Task: estimate the G0W0 from r2SCAN, before the exciton result for K2AgAuCl6 in C2/m.
Answer: computed band gap by G0W0, before the exciton 0.97 eV

Task: estimate the G0W0 from r2SCAN, before the exciton result for KNdSiS₄ in P2₁ (remark: 4f levels left out).
Answer: computed band gap by G0W0, before the exciton 4.50 eV